First-principles data

[PET-OMat-S (machine-learned potential)] SnVO4 (space group #65): volume = 11.4 Å³ per atom